Computed values

Q: What does HSE06 give for CsRb<sub>2</sub>CdF<sub>5</sub> (cesium rubidium cadmium fluoride) (Immm) ((100) in-plane biaxial strain of -0.75%)?
A: The maximum first-shell bond length around rubidium is 2.946 Å and the lattice strain perpendicular to the (100) planes is 0.429 %.